Computed values

## HfMo2N (Cmmm)
PET-OMat-S (machine-learned potential) results
remark: without LO-TO splitting
highest-frequency Γ mode without LO–TO splitting: 550 1/cm

## CdHgSTe (Cm)
optB88-vdW results
formation energy per atom: -0.34 eV per atom